{"compound": "Ba2AuZn3In4", "space_group": "P-4m2, no. 115", "method": "r2SCAN meta-GGA", "ratio of absorption cross-section to particle volume for a small sphere suspended in water at wavelengths of 400 to 700 nm [μm²/μm³]": 19, "ratio of absorption cross-section to particle volume for a small sphere suspended in water at wavelengths of 700 to 1350 nm [μm²/μm³]": 5.8}
{"compound": "NbRu2Cu", "space_group": "P4/mmm, no. 123", "method": "r2SCAN meta-GGA", "ratio of absorption cross-section to particle volume for a small sphere suspended in water at wavelengths of 400 to 700 nm [μm²/μm³]": 7.1, "ratio of absorption cross-section to particle volume for a small sphere suspended in water at wavelengths of 700 to 1350 nm [μm²/μm³]": 3.5}